Computed values

Formula; System; Functional; Remark; Activation barrier for the back reaction starting from separately adsorbed products [eV]; Difference in gas-referenced transition-state energy between the covered and clean surfaces (covered − clean) [eV]
*MoO₂F → *MoO₂ + *F on Mo(110) predosed with silicon to 16.9 atoms nm⁻²; 1.12 nm² cell; r2SCAN+rVV10//rev-vdW-DF2; "the same calculation in rev-vdW-DF2 missed its lab check on clean surfaces' barriers; the barrier may be too high, as the path starts above the reactants' lowest state"; 1.48; 2.51